Q: What does B3LYP-D4/C-PCM give for the second intermediate in the aqueous cleavage of the Si-Si bond of SiHF2-SiH3 (a cluster model of silicon) by OH⁻ (3 further explicit waters, etchant at 1 mol/L, associative path; at this point: with the bond broken and a new group on the center)?
A: The d(Si–Si) for the bond to the leaving group is 4.143 Å, the Si–O bond distance (new bond) is 1.597 Å and the angle between the newly bound group and the leaving group at the reaction center is 90 deg.

Task: estimate the r²SCAN-D4//PBE0-D3(BJ) result for the gas-phase reaction CHCNH2 → CHCNH + H.
Answer: ΔH_298K of reaction 326.2 kJ/mol

Task: estimate the r²SCAN+rVV10 result for BaTiO3 perovskite (1 Ba_Ti + 1 O vacancy per 8 f.u.) (zero-stress geometry with Cm symmetry, lowest-energy atomic arrangement found, axes chosen so that apc ≤ bpc ≤ cpc) (remark: this method missed its lab check; the cell is polar, so this may be a frozen ferroelectric's response).
Answer: polar soft-mode frequency ωSM along a 28 cm^-1, b-axis soft-mode frequency 28 cm^-1, soft-mode frequency ωs in the c direction 155 cm^-1, Δε_soft/ε_ion along a 0.10, Δε_soft/ε_ion along b 0.10 and fraction of the c-axis ionic permittivity due to the soft mode 0.16

Experiment gives NV (B1, Fm-3m) a formation enthalpy of -217.3 kJ/mol, or -1.126 eV/atom.
Q: What does r²SCAN+rVV10 on rescaled r²SCAN geometries give for NV (No. 187)?
A: The formation energy is -1.4 eV/atom.

Task: estimate the DD-r²SCAN result for Mg on the Si site in beta-N4Si3 (ground-state structure at each charge state q) (remark: the supercell may bias an open shell's anisotropy; not checked against measurements).
Answer: P_min (q = 0), lowest principal value of the elastic dipole tensor Pij (P > 0 for expansion) 10.8 eV, second-largest principal component of the elastic dipole tensor for charge state 0 (positive if the defect expands the lattice) 17.3 eV and elastic dipole tensor, max. principal value (q = 0, > 0 for expansion) 24.0 eV

Q: What does r²SCAN+rVV10 give for tetragonal (P42/nmc) HfO2 co-doped with Al on 6.25% and Sc on 6.25% of the cation sites, with compensating vacancies on 3.12% of the O sites (zero pressure, one Hf28Al2Sc2O62 SQS) (remark: the tetragonal cell is distorted, and is tetragonal only on average)?
A: The effective coordination number of aluminum is 4.0, the average bond length lav of Al is 1.800 Å, the effective coordination number of hafnium is 6.6, the average bond length lav of Hf is 2.127 Å, the effective coordination number of scandium is 6.1 and the average bond length lav of Sc is 2.147 Å.

Q: What does r²SCAN give for an O atom (bonded to 1 In and 3 Zn at 1.97 to 2.16 Å) (the lower in coupling of 2 such) in amorphous In-Zn oxide (In:Zn = 1:3) (defect-free, quenched sample 3) (remark: such values missed their lab check; a learned potential made the glass)?
A: The ¹⁷O quadrupole coupling constant (C_Q) is -2.41 MHz and the asymmetry ηQ of the quadrupole coupling tensor is 0.62.

Task: estimate the r²SCAN+rVV10 result for polar orthorhombic (Pca21) HfO2 with Ti on 6.25% of the cation sites ((111) film at 0% biaxial strain, one quasi-random Hf30Ti2O64 cell, uniform polarization reversal through the tetragonal structure) (remark: the tetragonal structure is distorted).
Answer: average anion displacement relative to the cations 0.568 Å and path-averaged effective charge of an anion -1.95 e

Q: What does r²SCAN+rVV10 give for MoCl5 adsorbed on a full inhibitor layer of butylphosphonic acid (bound by BuPO3H2 + OH* → PC4H10O3* + H2O; 5.6 per nm²), less one molecule per cell, on model native oxide of Cu: Cu2O(100), bridging OH coverage 5.6 per nm² (cell footprint 1.43 nm²) (remark: its electronic state is in doubt; the adsorbed precursor is ionized, so this holds only at about one per cell; the reference layer relaxed to a lower form)?
A: The shortest chlorine–hydrogen distance, from the molecule to an inhibitor is 2.66 Å, the height of the precursor Mo atom above the topmost heavy atom of the undisturbed layer is 0.4 Å and the Q_Bader(adsorbate) is -0.59 e.

Q: What does HISS give for oxygen vacancy (V_O) close to the interface between amorphous Al2O3 and amorphous InGa3Zn2O8 (0.7 Å into the amorphous Al2O3 from interface 1, total charge 0, reaction: the O vacancy + H2 → 2 H on its cations) (remark: one path at one site in one model; not checked against measurements)?
A: The ETS − EFS is 2.37 eV.

Q: What does HSE06-D3(BJ)//r²SCAN+rVV10 give for the etch step HCl(g) → Cl (on 1 Ga) + H (on 1 As) (HCl splitting its H-Cl bond, starting over Ga and As) on bare (110) surface of GaAs (computational cell spanning 1.35 nm² in the surface plane) (remark: its k-points omit Γ, so the gap may be too wide)?
A: The calculated initial thin-slab band gap including surface states is 2.02 eV, the HOMO level of the slab before the etch step (E_vac = 0) is -5.70 eV, the lowest unoccupied level of the slab relative to the vacuum level before reaction is -3.68 eV, the calculated energy gap Eg of the thin slab with its surface states at the transition state is 2.04 eV and the calculated Eg of the thin slab with adsorbed products, surface states included is 2.05 eV.

Q: What does ωB97M-V//r²SCAN+rVV10 give for the reaction Hf* + F* + CH3OH(g) → Hf(OCH3)* + HF(g) at a top Hf atom (originally bonded to already come out onto the surface, 6.3 Å from its site, and has 6 F) on F-covered monoclinic HfO2(-111), 18.3 F atoms/nm² (on a reconstructed surface, cell area 1.31 nm²) (remark: not checked against measurements; includes a rearrangement of the surface; the surface has many rebuilt forms, and lower ones may exist; the surface is metastable, as it has a lower form)?
A: The reaction energy for uptake of the ligand is 0.05 eV.

Task: estimate the harmonic transition-state theory on optB88-vdW//rev-vdW-DF2 result for transfer of one H atom from adsorbed cyclo[CH2CH2CH2CHCH] to the surface, giving cyclo[CH2CH2CHCHCH]*, on the silicon-terminated (10-12) facet of TaSi2 (remark: the same calculation in rev-vdW-DF2 missed its lab check on barriers).
Answer: log10 of the rate constant of the forward reaction in s⁻¹ at 200 °C 6.3, log10 of the rate constant of the forward reaction in s⁻¹ at 300 °C 7.5, log10 of the rate constant of the forward reaction in s⁻¹ at 400 °C 8.4, log10(k_rev/s⁻¹) at 300 °C, per site at unit coverages 7.4 and common logarithm of the reaction probability per molecule striking the surface from the gas at 300 °C -1.9

Task: estimate the PBEsol (partly with r²SCAN force constants) + T-matrix and Boltzmann transport result for Ge on Ga's site in beta-Ga2O3 (C2/m) (tetrahedral Ga site, charge +1, no free-carrier scattering, 1e20 defects/cm³) (remark: the same calculation in r2SCAN missed its lab check on dopants that give free carriers; the defect's scattering is probably a little low).
Answer: mean phonon relaxation rate due to defect scattering at 1.5 THz 0.19 ns⁻¹, mean phonon relaxation rate due to defect scattering at 2 THz 1.2 ns⁻¹, mean phonon relaxation rate due to defect scattering at 3 THz 5.1 ns⁻¹, mean phonon relaxation rate due to defect scattering at 4 THz 15 ns⁻¹ and mean phonon relaxation rate due to defect scattering at 6 THz 20 ns⁻¹

Q: What does transition-state theory on HSE06-D3(BJ)//r²SCAN+rVV10 with a CCSD(T) cluster correction give for the reaction O-H* + SiMe3(NHSiMe3) → O-SiMe2(NHSiMe3)* + CH4 (first ligand exchange) on amorphous SiO2 with 4.1 OH per nm² (1.45 nm² cell) (remark: r2SCAN+rVV10 missed its lab check on barriers; one patch of a glass that a learned potential made)?
A: The log10 k for the surface reaction of the adsorbed reactant (k in s⁻¹, 100 °C) is -8.9, the log10 k for the surface reaction of the adsorbed reactant (k in s⁻¹, 200 °C) is -4.1, the log10 k for the surface reaction of the adsorbed reactant (k in s⁻¹, 300 °C) is -1.0 and the log10 k for the surface reaction of the adsorbed reactant (k in s⁻¹, 400 °C) is 1.2.

Q: What does ωB97M-V/SMD//B3LYP-D4 give for the second intermediate in the aqueous cleavage of the Ti-O bond of Ti(OH)3-OSi(OH)3 (a cluster model of a silicate of Ti) by HF with H3O⁺ (3 further explicit waters, etchant at 1 mol/L, its parts already together, a path on which the metal first binds the new group; at this point: with the bond whole and a new group other than water on the metal)?
A: The Ti–O(leaving group) Wiberg bond index is 0.37, the IAO atomic charge at the Ti centre is 1.50 e, the net atomic charge of the leaving O from IAO population analysis is -0.87 e and the Wiberg bond order (WBO) of the new titanium–fluorine bond is 0.72.

Q: What does optB88-vdW//rev-vdW-DF2 give for the reaction MoH(Cp)* → Mo(Cp)* + H* on Mo(111) (remark: this method puts whole depositions too far uphill)?
A: The reaction energy at infinite separation of the adsorbed species is -0.16 eV.

Q: What does scalar-relativistic Hartree-Fock give for an isolated pair of neutral In and Re atoms (lowest electronic state found, relative to the separate atoms) (remark: not checked against measurements; lacks spin-orbit coupling, which matters here)?
A: The interatomic potential at 1.1 Å is 184.7 eV, the interatomic potential at 1.2 Å is 123.4 eV, the interatomic potential at 1.3 Å is 83.74 eV, the interatomic potential at 1.4 Å is 57.07 eV, the interatomic potential at 1.5 Å is 39.44 eV and the interatomic potential at 1.6 Å is 26.69 eV.

Task: estimate the r²SCAN+rVV10 result for Ge(100) slab with Cl surface coverage of 12.5 atoms per square nanometre, built from the bare p(2×2) surface with buckled dimers (simulation cell with a 1.28 nm² cross-section parallel to the surface) (remark: a rebuilt layer, which a real surface needn't reach).
Answer: number of cleaved back bonds in the supercell 8

Task: estimate the rev-vdW-DF2 result for the reaction Cu(dmap)2* + H* → Cu(dmap)* + Hdmap* on Al-terminated θ-CuAl2(001) (Hdmap: 1-dimethylamino-2-propanol, dmap: 1-dimethylamino-2-propoxide) (remark: this method missed its lab check; an earlier saddle may be higher).
Answer: ETS − EIS, with the reactants adsorbed separately as the initial state 1.23 eV

Q: What does scalar-relativistic r²SCAN give for the isolated neutral N–Sn diatomic system (lowest electronic state found, positive when Sn carries the partial positive charge)?
A: The dipole moment at a separation of 1.6 Å is 2.87 D and the dipole moment at a separation of 1.8 Å is 3.46 D.

Task: estimate the ωB97X-D3(BJ) result for ligand exchange between Al(CH3)2Cl and SiH3N(CH3)2 to give Al(N(CH3)2)(CH3)Cl and SiH3CH3 in the gas phase.
Answer: r(Al–N) for the bond formed in the first product 1.76 Å, MBO of the newly formed Al–N bond in product 1 1.19, Hirshfeld atomic charge of aluminum in product 1 0.56 e, newly formed Si–C bond distance in product 2 1.87 Å, Mayer bond order of the new Si-C bond in the second product 1.10 and Hirshfeld charge on Si in the second product 0.31 e

Task: estimate the r²SCAN-D4//PBE0-D3(BJ) result for the gas-phase reaction P(OH) → P + OH (remark: not checked against measurements).
Answer: ΔH_diss(298 K) of the bond 368.8 kJ/mol

Q: What does ωB97X-D3(BJ) give for gaseous InH2Me⁻ (doublet, anion of: dihydrido(methyl)indium)?
A: The net Hirshfeld charge on the In atom is -0.15 e, the Hirshfeld charge q per single-atom H ligand on the central In is -0.24 e, the total Hirshfeld charge of the methyl group is -0.37 e, the Hirshfeld spin density on In is 0.81, the unpaired spin population on each terminal H of the central In from Hirshfeld analysis is 0.05 and the net Hirshfeld spin population (α − β) on Me is 0.09.

Q: What does ωB97M-V//ωB97X-D3(BJ) give for the gas-phase dissociative ionization e⁻ + AlOCl → AlO + Cl⁺ + 2 e⁻ (remark: not checked against measurements)?
A: The thermodynamic threshold energy at 0 K is 17.35 eV.

Q: What does scalar-relativistic r²SCAN give for an isolated pair of neutral O and Rh atoms (lowest electronic state found, relative to the separate atoms) (remark: not checked against measurements)?
A: The interatomic potential at 1 Å is 36.93 eV, the interatomic potential at 1.1 Å is 19.50 eV, the interatomic potential at 1.2 Å is 8.726 eV, the interatomic potential at 1.3 Å is 2.211 eV, the interatomic potential at 1.4 Å is -1.536 eV and the interatomic potential at 1.5 Å is -3.501 eV.

Q: What does ωB97M-V//PBE0-D3(BJ) give for the gas-phase reaction ZnCl(OH) → ZnCl + OH (remark: not checked against measurements)?
A: The ΔH_diss(298 K) of the bond is 404.0 kJ/mol, the Gibbs energy change on reaction at 298 K and 1 bar is 362 kJ/mol, the Gibbs energy change on reaction at 500 K and 1 bar is 333 kJ/mol and the Gibbs energy change on reaction at 700 K and 1 bar is 305 kJ/mol.

Task: estimate the r²SCAN+rVV10 with HSE06 band edges result for Cu on the Mo site in 2H-MoS2 (No. 194) (remark: this method missed its lab check).
Answer: most positive stable charge 0.00 e and lowest value of q among the stable charge states -2 e

Q: What does r²SCAN with HSE06 band edges give for Sb on the Li site in rhombohedral LiNbO3 (No. 161) (under the most favourable growth conditions for the dopant, Δμ_Sb = 0 eV and Δμ_Li = -2.59 eV relative to the elemental phases) (remark: an unsure finite-size correction; not checked against measurements)?
A: The energy of formation for net charge +4 with the electron chemical potential at the VBM is -11.86 eV and the formation energy with the Fermi level at midgap is -1.80 eV.

Task: estimate the PBEsol ΔSCF on HSE06 geometries result for an In atom (bonded to 4 P at 2.55 to 2.56 Å; 9.4 Å into the InP from the interface) in a stack of Al2O3 on In-terminated InP(001) (remark: atoms' shifts narrowly missed their lab check; one small model of the interface).
Answer: core-level shift (CLS) of In 3d from its mean binding energy at interior sites of the InP 0.00 eV, indium 3d binding energy shift excluding final-state effects, measured from the average line inside the InP 0.00 eV and core-hole screening contribution to the In 3d shift with respect to the average line in the interior of the InP 0.00 eV

Task: estimate the r²SCAN + transition-state theory with r²SCAN vibrations result for nickel–aluminum divacancy in Al3Ni5 (No. 65) (with lattice parameters ordered a < b) (remark: this method missed its lab check on diffusion in compounds; a lower path may exist).
Answer: base-10 logarithm of the a-axis defect diffusivity in cm²/s at 300 °C -15.2

Task: estimate the PBEsol result for two layers of pseudomorphic Ti on Ta(110) (remark: the added element's arrangement is assumed).
Answer: Ti d-band center relative to EF, topmost layer 1.23 eV